α-cristobalite SiO2(101) with 4.9 single silanols per nm², band of the Si-O stretch of O bonded to Hf and Si (mixed with the Hf-O stretch of O bonded to Hf and Si; one mode per cell) at the reacting site before the step O-HfCl3* + HCOOH → O-HfCl2(O2CH)* + HCl (earlier: HfCl4 binds at O-H and loses Cl as HCl), 1.6 nm² cell | rev-vdW-DF2 (remark: such values missed their lab check in r2SCAN+rVV10) | wave number (harmonic): 999 cm⁻¹
β-Si3N4(0001) with 6.0 NH2 and 6.0 NH per nm², band of the N-H stretch of weakly hydrogen-bonded NH bonded to two Si (one mode per cell) at the reacting site after the step Ru(dmbd)(CO)3 → Ru(dmbd)(CO)2* + CO (dmbd = 2,3-dimethylbutadiene), 1.5 nm² cell | r2SCAN+rVV10 (remark: such values missed their lab check in r2SCAN+rVV10; the product may have lower forms) | wave number (harmonic): 3453 cm⁻¹ | harmonic frequency with H replaced by D: 2523 cm⁻¹